{"compound": "Na₆CdTe₄", "space_group": "P6₃mc", "method": "r2SCAN, of the electrons alone, at long wavelengths", "birefringence magnitude": 0.050, "refraction index": 2.147}
{"compound": "Sr2PtN", "space_group": "Cmcm", "method": "r2SCAN", "degree of current spin polarization (negative when minority-spin dominated) [%]": 0.0, "lowest plasma frequency ωp along any direction [eV]": 0.67, "ħω_p,max (r2SCAN) [eV]": 4.17, "ρ × λ [10⁻¹⁶ Ω m²]": 35.0, "minimum ρλ over the transport axes [10⁻¹⁶ Ω m²]": 12.5, "resistivity × electron MFP, worst axis [10⁻¹⁶ Ω m²]": 364.6}
{"compound": "NbSeCl", "space_group": "P6₃mc", "method": "optB86b-vdW", "magnetic moment [Bohr magnetons per atom]": 0.00}
{"compound": "CuAl₂SbTe₂", "space_group": "I-4m2", "system": "temperature: 300", "method": "Boltzmann equation in PET-MAD (on a structure that the potential relaxed and DFT didn't)", "mean phonon thermal conductivity κph at 300 K from the Peierls-Boltzmann equation with a learned interatomic potential [W/(m·K)]": 14.60, "lattice contribution to the thermal conductivity at 300 K, maximum over all directions (Boltzmann transport, machine-learnt potential) [W/(m·K)]": 16.20, "phonon thermal conductivity κph in the direction where it is lowest, from the Boltzmann equation with an ML potential at 300 K [W/(m·K)]": 11.2, "max/min LTC anisotropy at 300 K (MLIP-BTE)": 1.45, "mean phonon thermal conductivity κph at 300 K for isotopically pure material (Boltzmann transport, machine-learned force field) [W/(m·K)]": 15.00, "average phonon broadening relative to mode frequency at 300 K from the BTE with a machine-learning force field [%]": 1.0}